formula	space group	functional	remark	energy of formation [eV/atom]
trigonal SnGeSi	P-3m1	rMS-RPBEl	doubtful: it includes the strain energy of another functional's geometry	0.16